Formula	Symmetry	System	Functional	Remark	Result
CoCu	P4/nmm	-	AM05	-	calculated band gap 0.00 eV
Bi2O2Se	I4/mmm	-0.8% (001) biaxial strain	HSE06@PBE	-	calculated band gap 1.31 eV
InGa4N5	R3m	[11-20], [1-100] shear strain component = +4.5%	PET-OMAD-S (machine-learned potential)	-	energy relative to the unstrained cell 7.354 meV/atom; shear stress 4.283 GPa
Zr3C2	P63/mmc	-	AM05	-	density of states within about 0.2 eV of the Fermi level 0.257 states/eV per atom
InGaAlP3	Cm	-0.75% biaxial strain in the (100) plane	GGA-PBE	-	lattice constant a 13.28 Å; lattice constant b 3.960 Å; lattice constant c 5.618 Å; density 3.777 g/cm³; mean distance to the nearest neighbour 2.404 Å; shortest distance from Ga to its first shell of neighbours 2.380 Å
elpasolite Cs2LiLaCl6	Fm-3m	-	GGA-PBE	-	lowest optical phonon at the zone centre (negative if imaginary) 17.36 cm⁻¹; mean electronic relative permittivity 2.840
NaLiTa2O4	P-3m1	-	PET-MAD-S 1.6 (machine-learned potential)	-	bulk modulus 146 GPa
Al3As2Sb	Cm	-	PET-OMAD-S (machine-learned potential)	without LO-TO splitting	highest zone-center phonon 360 cm⁻¹
TaSbO5	I4mm	-	optB88-vdW	-	electron effective mass 0.85 electron masses
Ag2PdSn	Pmmn	-	PET-OMat-S (machine-learned potential)	-	bulk modulus 93 GPa
GeBiSbTe4	-	sheet, +1.2% biaxial strain in its plane	DFT-LDA	doubtful	ionization energy 5.52 eV
MoMn3O8	P2/m	+2% biaxial (001) strain at constant perpendicular cell length	GGA-PBE	doubtful	density of states within about 0.4 eV of the Fermi level 0.374 states/eV per atom; spin polarisation near the Fermi level 7.21 %